When Sc3TiN4 (space group No. 13) is calculated with optPBE-vdW, the average DOS within approximately ±0.4 eV of the Fermi level is 0.228 states/eV per atom. When W7Co6 (space group R-3m) is calculated with DFT-HSE06, the average DOS within approximately ±0.4 eV of the Fermi level is 0.514 states/eV per atom. When Ru5Ir2Si2Ge2 (space group No. 156) is calculated with DFT-PBEsol, the average DOS within approximately ±0.4 eV of the Fermi level is 0.875 states/eV per atom, the spin polarisation of the electronic states near the Fermi level is -4.47 % and the max. atomic spin moment ms is 0.732 μB. When Au2Cu7Sn3 (space group P3m1) is calculated with DFT-r2SCAN, the average DOS within approximately ±0.4 eV of the Fermi level is 0.316 states/eV per atom.